reaction Mo(EtCp)* + H* → Mo* + EtCpH* on Mo(110), EtCpH: 1-ethylcyclopentadiene; rev-vdW-DF2 (remark: the saddle is only one stage's, and another may be higher; DFT didn't follow the whole path); dTS(Mo-C), breaking bond: 2.89 Å; length of the forming C-H bond in the transition state: 1.10 Å; magnitude of the imaginary frequency at the transition state in the rigid-slab approximation: 109 1/cm; net atomic Bader charges summed over the adsorbate in the transition state: -1.09 e; ZPE correction to the forward barrier: 0.11 eV